Relaxed structures from a DFT study of W substituting for Cu at the coincidence interface of Al-terminated θ-CuAl2(001) with O-terminated α-quartz SiO2(0001)

They can include metastable forms and reference structures, such as a clean host or a free molecule. Learned potentials proposed many of the starting structures, and made any amorphous part.

A periodic cell (Al60Cu29O60Si25W), relaxed in r2SCAN with the first 33 atoms held:
175
Lattice="6.0007 6.0007 0 -12.0015 6.0007 0 0.1169 0.6609 22.6178" pbc="T T T"
Al 0.619 3.66 0.053
Al -5.55 5.508 0.087
Al 3.239 3.536 0.199
Al -7.924 4.222 0.271
Cu -5.971 8.107 0.367
Cu 0.267 1.267 0.821
Al 4.254 6.035 0.824
Al -0.19 6.169 0.822
Cu -5.81 2.96 0.87
Al -7.875 6.956 1.012
Cu -3.74 4.125 1.244
Al -4.161 9.247 1.242
Si 0.973 8.276 19.82
Si -8.948 5.575 20.029
Si -3.844 6.82 20.084
Si -0.735 3.488 20.204
Si -7.188 10.127 20.227
O -0.461 8.734 20.315
O -10.153 6.341 20.795
O -2.442 6.659 20.939
O -5.091 6.608 21.023
O 2.003 7.923 21.016
O -8.457 9.69 21.11
O -2.273 10.514 21.092
O 0.512 3.317 21.195
O -2.027 3.926 21.155
Al -1.923 8.589 21.187
O -5.868 10.186 21.176
Cu -9.641 8.009 22.038
Al -5.25 11.638 22.083
Al -3.192 2.905 22.272
Al -2.028 5.475 22.258
Cu 2.129 6.307 22.436
Cu -2.008 7.811 1.098
Cu -9.883 5.672 1.364
Cu -1.193 3.63 1.731
Cu -4.229 6.775 1.75
Cu 1.876 7 1.865
Cu -7.191 9.732 1.96
Al -2.278 5.68 2.878
Al -0.416 1.657 3.13
Al 2.683 2.877 3.128
Al -5.236 4.775 3.077
Al 0.747 4.803 3.065
Al -6.196 7.736 3.084
Al -0.266 7.739 3.163
Al -3.301 2.817 3.298
Al 3.677 5.697 3.348
Al -8.177 5.777 3.258
Al -3.031 8.602 3.346
Al -5.117 10.549 3.353
Cu -10.291 6.753 4.134
Cu -7.147 3.785 4.21
Cu -1.241 3.754 4.245
Cu -4.205 6.739 4.284
Cu 1.699 6.762 4.41
Cu -7.229 9.738 4.42
Al -6.287 5.916 5.34
Al 0.776 2.734 5.351
Al -3.321 4.687 5.394
Al -8.297 7.783 5.437
Al -0.311 5.746 5.514
Al -3.323 10.711 5.46
Al -2.288 1.68 5.608
Al 2.712 4.699 5.615
Al 5.683 5.827 5.551
Al -2.054 7.691 5.617
Al -5.21 8.795 5.565
Al 0.743 8.764 5.666
Cu -7.307 3.935 6.585
Cu -1.331 3.709 6.651
Cu -10.261 6.75 6.683
Cu -4.229 6.822 6.677
Cu -7.266 9.73 6.897
Cu 1.632 6.673 6.982
Al -8.005 6.054 7.475
Al 0.987 4.173 7.588
Al -5.216 4.9 7.646
Al -2.336 5.788 7.814
Al -5.149 10.595 7.834
Al -3.395 2.908 7.927
Al -3.11 8.646 7.921
Al -0.163 1.672 7.979
Al 3.881 5.816 8.027
Al -6.097 7.861 8.109
Al -9.112 8.525 8.275
W -0.266 8.658 8.466
Al -0.002 6.132 8.948
Cu -1.198 3.859 9.031
Cu -9.878 6.198 9.071
Cu -4.198 6.722 9.268
Cu 2.187 7.016 9.418
Cu -7.161 9.806 9.47
Al -2.125 10.298 9.74
Al -7.787 6.894 10.114
Al -5.684 4.971 10.2
Al -2.053 7.622 10.303
Al 0.788 3.887 10.399
Al -5.381 11.054 10.595
Al -2.256 2.435 10.665
Al 0.71 8.304 10.689
Al -5.455 8.13 10.809
Al 3.463 5.55 10.871
Al -10.234 7.636 10.969
Al -1.587 5.192 11.099
O -2.291 9.294 11.364
O -4.763 9.66 11.642
O -5.204 3.835 11.707
O 4.329 7.075 11.766
O -8.619 7.413 11.768
O -2.611 3.878 11.942
O 0.005 4.801 11.926
O -11.233 6.383 11.923
O 2.53 5.275 12.336
O -6.135 7.578 12.355
Si -3.403 9.48 12.546
Si -4 4.098 12.79
Si -0.497 0.797 12.873
Si 1.101 5.349 13.014
Si -7.584 7.767 12.991
O -4.151 5.606 13.285
O -3.368 8.13 13.416
O 0.599 6.843 13.495
O -7.904 9.252 13.547
O -3.308 10.758 13.51
O -0.179 2.155 13.643
O 5.236 5.588 13.886
O -4.086 3.038 13.989
O -7.836 6.775 14.24
O 1.088 4.369 14.302
Si -3.729 6.815 14.269
Si 1.094 7.831 14.7
Si -7.322 10.271 14.65
Si 0.116 3.204 14.835
Si -8.721 5.558 14.796
O -2.415 6.308 15.057
O -1.277 3.893 15.255
O -4.917 7.138 15.299
O -6.144 9.493 15.449
O -0.119 8.481 15.549
O -7.779 4.531 15.578
O 2.081 6.981 15.627
O 3.574 4.75 15.709
O -9.895 6.128 15.762
O 0.816 2.433 16.047
Si -1.897 5.149 16.062
Si -5.589 8.223 16.288
Si -0.838 9.598 16.48
Si 2.796 5.873 16.566
Si -10.451 7.231 16.833
O -3.129 4.506 16.869
O -0.774 5.869 16.96
O -6.727 7.428 17.116
O -5.739 4.538 17.193
O -4.451 8.801 17.273
O 3.849 6.73 17.43
O 1.689 5.087 17.456
O -1.83 8.904 17.57
O -9.235 7.876 17.683
O -11.557 6.577 17.816
Si -4.313 4.633 17.951
Si 0.325 5.665 18.134
Si -3.269 9.218 18.249
Si -7.752 7.763 18.332
Si 5.007 6.778 18.55
O -4.044 6.063 18.677
O -3.409 10.753 18.702
O 0.766 7.056 18.78
O -4.243 3.459 19.024
O -7.139 9.118 18.954
O -0.387 4.702 19.197
O -1.064 2.189 19.321
O -7.833 6.631 19.489
O 4.703 5.626 19.621
O -3.398 8.394 19.684

A slab (Al60Cu29O60Si25W, net moment 1.7 μB), relaxed in r2SCAN with the first 33 atoms held:
175
Lattice="6.0007 6.0007 0 -12.0015 6.0007 0 0 0 34.44" pbc="T T F"
Si 0.973 8.276 14.96
Si -8.948 5.575 15.169
Si -3.844 6.82 15.224
Si -0.735 3.488 15.343
Si -7.188 10.127 15.366
O -0.461 8.734 15.455
O -10.153 6.341 15.935
O -2.442 6.659 16.078
O 3.544 3.689 16.25
O -8.274 4.513 16.232
O -5.091 6.608 16.162
O 2.003 7.923 16.155
O 0.512 3.317 16.334
O -2.027 3.926 16.295
Al -1.923 8.589 16.326
O -5.868 10.186 16.315
Al -11.251 5.637 17.222
Cu -9.641 8.009 17.177
Al -3.192 2.905 17.411
Al -2.028 5.475 17.397
Cu 2.129 6.307 17.576
Al 0.736 4.32 17.81
Al -5.433 6.169 17.845
Al 3.356 4.197 17.956
Al -7.807 4.883 18.028
Cu -5.854 8.768 18.124
Cu 0.384 1.928 18.578
Cu -5.693 3.621 18.627
Al 4.371 6.695 18.581
Al -0.073 6.829 18.58
Al -7.758 7.617 18.769
Cu -3.624 4.786 19.001
Al -4.044 9.908 18.999
O -8.61 7.802 6.534
O -3.509 9.716 6.498
O -0.246 0.699 6.58
O -3.262 3.978 6.57
O 1.533 5.708 6.675
O -10.895 6.529 7.422
O -6.269 7.828 7.608
O -2.17 4.122 7.751
O 2.662 5.834 7.819
Si -4.079 9.253 7.903
Si -7.912 7.769 7.985
Si -3.753 4.032 8.111
O -5.756 9.101 8.077
Si -0.338 0.584 8.189
Si 1.134 5.422 8.216
O -3.462 7.805 8.326
O -4.455 5.331 8.737
O -4.356 2.748 8.832
O 0.851 3.962 8.788
O -8.242 6.422 8.813
O 5.199 5.303 8.983
O -8.243 9.001 8.991
O -0.692 1.846 9.108
O 0.285 6.512 9.06
O -3.823 10.294 9.143
Si -3.898 6.705 9.398
Si -0.031 3.114 9.84
Si -7.516 10.154 9.835
Si -8.955 5.437 9.856
Si 0.893 7.782 9.874
O -2.596 6.331 10.288
O -1.209 4.042 10.41
O -5.057 7.266 10.376
O -7.795 4.747 10.747
O 3.325 4.902 10.687
O -0.262 8.586 10.653
O -9.933 6.25 10.877
O 1.955 7.191 10.935
O -6.462 9.52 10.894
O 0.884 2.592 11.071
Si -1.94 5.212 11.225
Si -5.689 8.238 11.475
Si -6.909 3.725 11.588
Si 2.692 5.969 11.693
Si -10.466 7.371 11.903
O -3.108 4.445 12.045
O -0.889 5.978 12.184
O -5.741 4.555 12.347
O -6.725 7.333 12.339
O -4.514 8.786 12.452
O 1.601 5.121 12.563
O 3.802 6.694 12.607
O -1.88 9.015 12.703
O -9.253 7.946 12.831
O 0.412 0.74 12.903
Si -4.314 4.619 13.085
Si 0.265 5.691 13.27
Si -3.319 9.239 13.384
Si -7.78 7.762 13.475
Si -1.007 0.797 13.673
O -4.027 6.045 13.836
O -9.488 4.761 13.883
O 0.762 7.033 13.979
O -7.145 9.104 14.12
O -4.252 3.467 14.192
O -0.4 4.7 14.35
O -1.114 2.176 14.515
O -7.861 6.65 14.663
O 4.764 5.63 14.765
O -3.393 8.397 14.838
Cu -1.887 8.472 18.869
Cu -9.754 6.346 19.212
Cu -1.043 4.269 19.499
Cu -4.084 7.391 19.55
Cu 2.029 7.721 19.57
Cu -7.009 10.353 19.683
Al -2.122 6.303 20.644
Al 0.956 5.415 20.726
Al -0.198 2.285 20.884
Al 2.874 3.498 20.908
Al -5.139 5.418 20.866
Al -6.006 8.335 20.851
Al -0.119 8.402 20.882
Al -3.117 3.523 21.036
Al 3.903 6.276 21.061
Al -7.938 6.361 21.084
Al -2.874 9.201 21.119
Al -4.882 11.132 21.164
Cu -10.084 7.364 21.849
Cu -1.017 4.385 22.002
Cu 1.913 7.392 21.993
Cu -6.995 4.36 22.133
Cu -4.045 7.313 22.138
Cu -7.011 10.302 22.121
Al -1.983 2.311 23.231
Al 1.003 3.379 23.175
Al -0.09 6.393 23.206
Al -8.03 8.281 23.225
Al -0.095 0.385 23.257
Al -4.978 3.445 23.303
Al 2.895 5.239 23.3
Al -9.075 5.265 23.341
Al -3.028 5.338 23.257
Al -6.08 6.395 23.36
Al -1.963 8.283 23.429
Al -4.987 9.336 23.356
Cu -1.03 4.359 24.433
Cu -10.072 7.349 24.376
Cu 1.984 7.321 24.359
Cu -7.014 10.286 24.514
Cu -7.028 4.353 24.588
Cu -4.033 7.322 24.554
Al 1.002 5.295 25.55
Al -0.095 2.299 25.57
Al -3.062 3.348 25.559
Al 2.913 3.366 25.579
Al -8.033 6.428 25.63
Al 4.028 6.384 25.578
Al -0.016 8.301 25.63
Al -4.985 11.325 25.639
Al -1.98 6.345 25.733
Al -4.993 5.294 25.765
Al -6.045 8.299 25.827
Al -3.062 9.358 25.795
Cu 2.006 7.298 26.764
Cu -1.03 4.299 26.921
Cu -10.111 7.372 26.854
Cu -7.024 10.371 26.975
Cu -7.007 4.317 27.051
W -3.988 7.279 27.189
Al 1.079 3.459 27.826
Al -0.19 0.491 27.872
Al 2.923 5.319 27.863
Al -2.117 2.341 27.96
Al -3.24 4.973 28.045
Al 0.187 6.207 28.011
Al -8.161 8.37 27.952
Al -4.798 9.592 28.027
Al -5.122 2.996 28.137
Al -8.951 5.558 28.071
Al -6.245 6.502 28.074
Al -1.761 8.125 28.08

A slab (Al60Cu29O60Si25W, net moment 1.7 μB), relaxed in r2SCAN with the first 33 atoms held:
175
Lattice="6.0007 6.0007 0 -12.0015 6.0007 0 0 0 34.44" pbc="T T F"
Si 0.973 8.276 14.96
Si -8.948 5.575 15.169
Si -3.844 6.82 15.224
Si -0.735 3.488 15.343
Si -7.188 10.127 15.366
O -0.461 8.734 15.455
O -10.153 6.341 15.935
O -2.442 6.659 16.078
O 3.544 3.689 16.25
O -8.274 4.513 16.232
O -5.091 6.608 16.162
O 2.003 7.923 16.155
O 0.512 3.317 16.334
O -2.027 3.926 16.295
Al -1.923 8.589 16.326
O -5.868 10.186 16.315
Al -11.251 5.637 17.222
Cu -9.641 8.009 17.177
Al -3.192 2.905 17.411
Al -2.028 5.475 17.397
Cu 2.129 6.307 17.576
Al 0.736 4.32 17.81
Al -5.433 6.169 17.845
Al 3.356 4.197 17.956
Al -7.807 4.883 18.028
Cu -5.854 8.768 18.124
Cu 0.384 1.928 18.578
Cu -5.693 3.621 18.627
Al 4.371 6.695 18.581
Al -0.073 6.829 18.58
Al -7.758 7.617 18.769
Cu -3.624 4.786 19.001
Al -4.044 9.908 18.999
O -8.609 7.799 6.535
O -3.504 9.716 6.5
O -0.241 0.695 6.58
O -3.261 3.974 6.571
O 1.532 5.703 6.671
O -10.892 6.521 7.424
O -6.268 7.829 7.607
O -2.166 4.125 7.748
O 2.661 5.832 7.814
Si -4.077 9.254 7.904
Si -7.91 7.767 7.985
Si -3.747 4.031 8.113
O -5.754 9.102 8.077
Si -0.336 0.581 8.189
Si 1.134 5.423 8.213
O -3.462 7.805 8.328
O -4.452 5.33 8.738
O -4.343 2.748 8.841
O 0.852 3.966 8.791
O -8.238 6.419 8.813
O 5.193 5.304 8.983
O -8.243 8.998 8.992
O -0.688 1.845 9.107
O 0.286 6.517 9.054
O -3.822 10.294 9.146
Si -3.895 6.704 9.399
Si -0.031 3.114 9.839
Si -7.516 10.151 9.836
Si -8.953 5.437 9.857
Si 0.896 7.78 9.875
O -2.594 6.332 10.289
O -1.212 4.039 10.407
O -5.056 7.263 10.378
O -7.795 4.747 10.75
O 3.326 4.895 10.693
O -0.26 8.588 10.652
O -9.932 6.252 10.876
O 1.95 7.182 10.939
O -6.457 9.518 10.892
O 0.883 2.593 11.072
Si -1.939 5.21 11.224
Si -5.687 8.237 11.475
Si -6.908 3.724 11.589
Si 2.693 5.964 11.696
Si -10.466 7.372 11.903
O -3.108 4.445 12.045
O -0.885 5.974 12.182
O -5.741 4.554 12.349
O -6.725 7.333 12.339
O -4.513 8.785 12.453
O 1.606 5.117 12.572
O 3.804 6.693 12.606
O -1.878 9.012 12.703
O -9.253 7.946 12.832
O 0.414 0.739 12.903
Si -4.314 4.619 13.086
Si 0.267 5.69 13.272
Si -3.318 9.238 13.384
Si -7.78 7.762 13.475
Si -1.006 0.797 13.672
O -4.026 6.045 13.836
O -9.486 4.76 13.883
O 0.762 7.034 13.977
O -7.144 9.104 14.12
O -4.252 3.468 14.194
O -0.401 4.702 14.353
O -1.113 2.177 14.514
O -7.86 6.65 14.663
O 4.765 5.63 14.764
O -3.393 8.397 14.839
Cu -1.882 8.47 18.873
Cu -9.751 6.342 19.182
Cu -1.031 4.242 19.504
Cu -4.089 7.409 19.526
Cu 2.041 7.691 19.577
Cu -7.032 10.359 19.723
Al -2.134 6.315 20.618
Al 0.97 5.424 20.739
Al -0.172 2.268 20.916
Al 2.877 3.483 20.95
Al -5.118 5.432 20.86
Al -6.003 8.362 20.858
Al -0.109 8.385 20.878
Al -3.117 3.5 21.024
Al 3.897 6.286 21.079
Al -7.965 6.402 21.091
Al -2.898 9.234 21.116
Al -4.899 11.175 21.158
Cu -1.023 4.392 21.964
Cu -10.079 7.374 21.96
Cu 1.922 7.395 22.039
Cu -6.994 4.381 22.069
Cu -4.054 7.339 22.103
Cu -7.017 10.323 22.172
Al 1.024 3.393 23.218
Al -3.071 5.354 23.213
Al -0.088 6.412 23.188
Al -0.069 0.405 23.322
Al -1.99 2.288 23.259
Al -4.986 3.427 23.273
Al -9.086 5.304 23.348
Al 2.893 5.285 23.349
Al -6.091 6.433 23.32
Al -8.042 8.302 23.293
Al -1.971 8.296 23.378
Al -4.992 9.383 23.36
Cu -1.048 4.372 24.337
Cu -7.007 4.352 24.493
Cu 1.97 7.343 24.457
Cu -10.04 7.357 24.518
Cu -4.058 7.381 24.528
Cu -7.035 10.339 24.559
Al -0.065 2.353 25.579
Al -3.084 3.395 25.554
Al -4.969 5.321 25.627
Al 0.953 5.319 25.568
Al -1.973 6.399 25.567
Al -0.066 8.282 25.617
Al 2.922 3.391 25.739
Al -7.989 6.388 25.657
Al 3.967 6.397 25.737
Al -3.053 9.427 25.706
Al -5.025 11.342 25.752
Al -6.051 8.357 25.85
Cu -1.077 4.354 26.74
Cu -6.994 4.28 26.932
Cu 1.917 7.342 26.95
Cu -10.07 7.386 27.016
Cu -3.987 7.388 27.013
W -7.09 10.406 27.188
Al -4.872 3.5 27.84
Al -3.006 5.328 27.886
Al -1.774 8.089 27.865
Al -2.145 2.533 27.986
Al -6.043 6.299 27.958
Al -4.76 9.671 28.031
Al -0.205 0.599 28.084
Al 0.619 3.243 28.113
Al 2.628 5.133 28.057
Al -8.794 5.507 28.126
Al 0.032 6.12 28.058
Al -7.951 8.191 28.082
